YSi2(10-10) [P6/mmm]/CuInTe2(103) [I-42d] interface, fit 3 by r2SCAN+rVV10 -> shortest film–substrate distance 2.28 Å, interfacial dipole energy -0.232 eV
R-3m As(0001) on Cmcm BaCu4S3(010) by r2SCAN+rVV10 -> shortest film–substrate distance 3.37 Å, interfacial dipole energy 2.03 eV